DFT results

Task: estimate the LAK on r²SCAN geometries result for an H atom (of a hydroxyl; nearest O at 0.967 and 2.50 Å; its O has Zn at 2.06 Å (which has 4 O), Zn at 2.07 Å (4 O), In at 2.27 Å (5 O)) at an O vacancy holding two H (charge +2; as one H on metal and a hydroxyl; the missing O was bonded to 3 In and 1 Zn; nearest metals In at 2.1 Å, In at 2.1 Å, Zn at 2.5 Å, In at 2.6 Å and Zn at 3.2 Å) in amorphous indium gallium zinc oxide with an atomic ratio of In:Ga:Zn = 2:1:3 (remark: such values missed their lab check, which had only other elements; a learned potential made the glass).
Answer: electric quadrupole coupling constant C_Q of the ²H nucleus 0.301 MHz and η_Q 0.02

Q: What does r²SCAN give for an H atom (neighbours Zn at 1.56 Å (which has 3 O); nearest O at 2.57 and 2.69 Å) at an O vacancy holding one H (charge -1; as H on metal; the missing O was bonded to 1 In, 1 Ga and 1 Zn; nearest metals Ga at 1.6 Å, In at 1.9 Å, Zn at 1.9 Å, Ga at 3.2 Å and In at 3.5 Å) in a-InGaZnO4 (cooling rate 3 K/ps) (remark: such values missed their lab check, which had only other elements; a learned potential made the glass; metals trap two of the electrons, and in HSE06 such forms are almost never as stable as charge +1; includes a lasting rearrangement of the glass)?
A: The electric quadrupole coupling constant C_Q of the ²H nucleus is 0.061 MHz and the η_Q is 0.09.

Q: What does r²SCAN give for an H atom (neighbours Ga at 1.56 Å (which has 3 O); nearest O at 2.77 and 2.84 Å) at an O vacancy holding one H (charge -1; as H on metal; the missing O was bonded to 1 In and 2 Ga; nearest metals Ga at 2.0 Å, Ga at 2.2 Å, In at 2.3 Å, In at 2.8 Å and In at 3.5 Å) in amorphous indium gallium oxide with an atomic In:Ga ratio of 1:1 (remark: such values missed their lab check, which had only other elements; a learned potential made the glass; metals trap two of the electrons, and in HSE06 such forms are almost never as stable as charge +1; includes a lasting rearrangement of the glass)?
A: The electric quadrupole coupling constant C_Q of the ²H nucleus is 0.075 MHz and the η_Q is 0.09.

Task: estimate the LAK on r²SCAN geometries result for an H atom (neighbours Ga at 1.52 Å (which has 3 O); nearest O at 2.31 and 2.80 Å) at an O vacancy holding two H (charge 0; as two H on metals; the missing O was bonded to 3 Ga; nearest metals Ga at 1.9 Å, Ga at 2.1 Å, Ga at 2.6 Å, Ga at 3.0 Å and Ga at 3.4 Å) in amorphous gallium zinc oxide with an atomic Ga:Zn ratio of 5:1 (remark: such values missed their lab check, which had only other elements; a learned potential made the glass).
Answer: electric quadrupole coupling constant C_Q of the ²H nucleus 0.091 MHz and η_Q 0.07

Task: estimate the LAK on r²SCAN geometries result for an H atom (neighbours In at 1.74 Å (which has 4 O); nearest O at 2.55 and 2.84 Å) at an O vacancy with one H 2.1 Å away (charge -1; as H on metal; the missing O was bonded to 2 In and 1 Ga; the metals nearest to the vacant site are Ga at 1.5 Å, In at 1.7 Å, In at 2.3 Å, Ga at 3.8 Å and In at 3.9 Å) in amorphous indium gallium zinc oxide with an atomic ratio of In:Ga:Zn = 2:1:1 (remark: such values missed their lab check, which had only other elements; a learned potential made the glass; metals trap two of the electrons, and in HSE06 such forms are almost never as stable as charge +1).
Answer: electric quadrupole coupling constant C_Q of the ²H nucleus 0.059 MHz and η_Q 0.10

Task: estimate the r²SCAN result for an H atom (neighbours Ga at 1.65 Å (which has 3 O), Ga at 1.80 Å (4 O); nearest O at 2.61 and 2.64 Å) at an O vacancy holding one H (charge -1; as H on metal; the missing O was bonded to 1 In and 2 Ga; nearest metals Ga at 1.9 Å, Ga at 1.9 Å, Zn at 3.0 Å, Ga at 3.1 Å and Ga at 3.2 Å) in amorphous indium gallium zinc oxide with an atomic ratio of In:Ga:Zn = 1:2:1 (remark: such values missed their lab check, which had only other elements; a learned potential made the glass; it may ionize in a larger cell; metals trap two of the electrons, and in HSE06 such forms are almost never as stable as charge +1; includes a lasting rearrangement of the glass).
Answer: electric quadrupole coupling constant C_Q of the ²H nucleus 0.076 MHz and η_Q 0.29

Task: estimate the LAK on r²SCAN geometries result for an H atom (neighbours In at 1.83 Å (which has 5 O), In at 2.22 Å (5 O); nearest O at 2.49 and 2.52 Å) at interstitial H (charge -1; as H on metal; nearest metals In at 1.8 Å, In at 2.2 Å, Ga at 2.7 Å, Zn at 2.8 Å and Ga at 2.9 Å) in amorphous indium gallium zinc oxide with an atomic ratio of In:Ga:Zn = 2:1:2 (remark: such values missed their lab check, which had only other elements; a learned potential made the glass; usually not the lowest form at this charge).
Answer: electric quadrupole coupling constant C_Q of the ²H nucleus 0.044 MHz and η_Q 0.29

Q: What does HSE06 on r²SCAN geometries give for an H atom (of a hydroxyl; nearest O at 1.015 and 1.55 Å; its O has Zn at 2.01 Å (which has 3 O), Ga at 2.03 Å (4 O), Zn at 2.07 Å (4 O)) at interstitial H (charge -1; as a hydroxyl; nearest metals Zn at 2.4 Å, Zn at 2.5 Å, Ga at 2.6 Å, Zn at 2.7 Å and Ga at 2.9 Å) in amorphous gallium zinc oxide with an atomic Ga:Zn ratio of 1:1 (remark: such values missed their lab check, which had only other elements; a learned potential made the glass; metals trap two of the electrons)?
A: The electric quadrupole coupling constant C_Q of the ²H nucleus is 0.161 MHz and the η_Q is 0.03.

Task: estimate the HSE06 on r²SCAN geometries result for an H atom (neighbours In at 1.95 Å (which has 5 O), In at 2.03 Å (5 O); nearest O at 2.72 and 2.76 Å) at an O vacancy holding two H (charge +2; as one H on metal and a hydroxyl; the missing O was bonded to 4 In; nearest metals In at 2.1 Å, In at 2.3 Å, In at 2.5 Å, In at 2.6 Å and Ga at 3.3 Å) in amorphous indium gallium zinc oxide with an atomic ratio of In:Ga:Zn = 4:1:1 (remark: such values missed their lab check, which had only other elements; a learned potential made the glass).
Answer: electric quadrupole coupling constant C_Q of the ²H nucleus -0.027 MHz and η_Q 0.65

Q: What does LAK on r²SCAN geometries give for an H atom (neighbours In at 1.79 Å (which has 4 O), In at 2.24 Å (4 O); nearest O at 2.54 and 2.77 Å) at an O vacancy holding one H (charge +1; as H on metal; the missing O was bonded to 4 In; nearest metals In at 2.0 Å, In at 2.4 Å, In at 2.4 Å, In at 2.9 Å and In at 3.4 Å) in amorphous indium zinc oxide with an atomic In:Zn ratio of 5:1 (remark: such values missed their lab check, which had only other elements; a learned potential made the glass)?
A: The electric quadrupole coupling constant C_Q of the ²H nucleus is 0.065 MHz and the η_Q is 0.03.

Task: estimate the HSE06 on r²SCAN geometries result for an H atom (of a hydroxyl; nearest O at 0.971 and 2.42 Å; its O has In at 2.22 Å (which has 5 O), Ga at 2.22 Å (6 O), In at 2.43 Å (6 O)) at interstitial H (charge +1; as a hydroxyl; nearest metals In at 2.6 Å, Ga at 2.6 Å, In at 2.7 Å, In at 2.8 Å and In at 3.5 Å) in amorphous indium gallium oxide with an atomic In:Ga ratio of 2:1 (remark: such values missed their lab check, which had only other elements; a learned potential made the glass).
Answer: electric quadrupole coupling constant C_Q of the ²H nucleus 0.289 MHz and η_Q 0.01

Q: What does LAK on r²SCAN geometries give for an H atom (neighbours Ga at 1.73 Å (which has 4 O), In at 2.04 Å (5 O); nearest O at 2.60 and 2.83 Å) at an O vacancy holding two H (charge +2; as one H on metal and a hydroxyl; the missing O was bonded to 1 In, 1 Ga and 1 Zn; nearest metals Ga at 2.0 Å, In at 2.2 Å, Zn at 2.2 Å, Ga at 3.2 Å and Ga at 3.8 Å) in amorphous indium gallium zinc oxide with an atomic ratio of In:Ga:Zn = 1:4:1 (remark: such values missed their lab check, which had only other elements; a learned potential made the glass)?
A: The electric quadrupole coupling constant C_Q of the ²H nucleus is 0.056 MHz and the η_Q is 0.24.

Q: What does LAK on r²SCAN geometries give for an H atom (of a hydroxyl; nearest O at 0.965 and 2.20 Å; its O has Zn at 2.01 Å (which has 5 O), Zn at 2.09 Å (6 O), Zn at 2.40 Å (6 O)) at interstitial H (charge -1; as a hydroxyl; nearest metals Zn at 2.4 Å, Zn at 2.6 Å, Ga at 2.7 Å, In at 2.7 Å and In at 3.0 Å) in amorphous indium gallium zinc oxide with an atomic ratio of In:Ga:Zn = 3:2:1 (remark: such values missed their lab check, which had only other elements; a learned potential made the glass; metals trap two of the electrons, and in HSE06 such forms are almost never as stable as charge +1; includes a lasting rearrangement of the glass)?
A: The electric quadrupole coupling constant C_Q of the ²H nucleus is 0.297 MHz and the η_Q is 0.04.

Task: estimate the HSE06 on r²SCAN geometries result for an H atom (of a hydroxyl; nearest O at 0.980 and 2.02 Å; its O has Ga at 1.85 Å (which has 4 O), Zn at 2.11 Å (5 O)) at interstitial H (charge -1; as a hydroxyl; nearest metals Ga at 2.3 Å, Zn at 2.5 Å, Zn at 2.8 Å, Ga at 2.9 Å and In at 2.9 Å) in amorphous indium gallium zinc oxide with an atomic ratio of In:Ga:Zn = 2:3:1 (remark: such values missed their lab check, which had only other elements; a learned potential made the glass; it may ionize in a larger cell; metals trap two of the electrons, and in HSE06 such forms are almost never as stable as charge +1).
Answer: electric quadrupole coupling constant C_Q of the ²H nucleus 0.254 MHz and η_Q 0.05

Q: What does HSE06 on r²SCAN geometries give for an H atom (of a hydroxyl; nearest O at 0.969 and 2.35 Å; its O has Zn at 1.94 Å (which has 4 O), Zn at 2.05 Å (4 O), Zn at 2.25 Å (3 O)) at interstitial H (charge -1; as a hydroxyl; nearest metals Zn at 2.3 Å, Zn at 2.4 Å, Zn at 2.4 Å, Zn at 2.7 Å and Ga at 2.9 Å) in amorphous gallium zinc oxide with an atomic Ga:Zn ratio of 1:2 (remark: such values missed their lab check, which had only other elements; a learned potential made the glass; it may ionize in a larger cell; metals trap two of the electrons, and in HSE06 such forms are almost never as stable as charge +1; includes a lasting rearrangement of the glass)?
A: The electric quadrupole coupling constant C_Q of the ²H nucleus is 0.293 MHz and the η_Q is 0.06.

Q: What does HSE06 on r²SCAN geometries give for an H atom (neighbours Zn at 1.66 Å (which has 4 O), In at 2.07 Å (5 O); nearest O at 2.56 and 2.56 Å) at an O vacancy holding one H (charge -1; as H on metal; the missing O was bonded to 3 In and 1 Zn; nearest metals In at 1.6 Å, In at 2.0 Å, Zn at 2.1 Å, In at 2.7 Å and In at 3.4 Å) in amorphous indium gallium zinc oxide with an atomic ratio of In:Ga:Zn = 5:1:3 (remark: such values missed their lab check, which had only other elements; a learned potential made the glass; it may ionize in a larger cell; metals trap two of the electrons, and in HSE06 such forms are almost never as stable as charge +1)?
A: The electric quadrupole coupling constant C_Q of the ²H nucleus is 0.060 MHz and the η_Q is 0.13.